Computed values

Task: estimate the HSE06+D3(BJ) result for Zn on the Ta site (ZnTa) in tantalum disulfide (space group R-3m, No. 166) (25% Zn).
Answer: electronic DOS in a window of about ±0.4 eV centered on the Fermi energy 0.387 states/eV per atom

Q: What does r2SCAN+rVV10 give for a neutral Zr vacancy in Zr3PtNi2Zn3 (space group P31m) (27-atom cell)?
A: The electronic DOS in a window of about ±0.4 eV centered on the Fermi energy is 0.658 states/eV per atom.

Task: estimate the GGA-PBEsol result for Gd2YZn6Al6 (space group Fmmm).
Answer: electronic DOS in a window of about ±0.4 eV centered on the Fermi energy 0.410 states/eV per atom, electron spin polarization in an energy window around E_F -35.62 %, frequency of the highest optical mode at Γ in the computed cell 315.0 cm^-1, largest atomic spin magnetic moment 7.040 μB and excess enthalpy over a mechanical mixture of I4/mmm YZn2Al2 and I4/mmm GdZn2Al2 0.219 meV atom⁻¹

Task: estimate the HSE result for GaIn2Sb3 (space group C2/m, No. 12).
Answer: electronic DOS in a window of about ±0.4 eV centered on the Fermi energy 0.304 states/eV per atom

Task: estimate the r²SCAN result for Al on the Sc site (AlSc) in rock salt scandium monoselenide (space group Fm-3m, No. 225) (1 in 16).
Answer: electronic DOS in a window of about ±0.4 eV centered on the Fermi energy 0.549 states/eV per atom

Q: What does GGA-PBEsol give for AlTiN2 (space group P3m1, No. 156)?
A: The electronic DOS in a window of about ±0.4 eV centered on the Fermi energy is 0.474 states/eV per atom.

Task: estimate the r2SCAN+SOC result for a neutral Al vacancy (VAl) in Al4GaRhSc (space group P4/mmm, No. 123) (28-atom cell).
Answer: electronic DOS in a window of about ±0.4 eV centered on the Fermi energy 0.334 states/eV per atom

Task: estimate the r²SCAN result for Al2Ti4HfC3 (space group R3m, No. 160).
Answer: electronic DOS in a window of about ±0.4 eV centered on the Fermi energy 0.319 states/eV per atom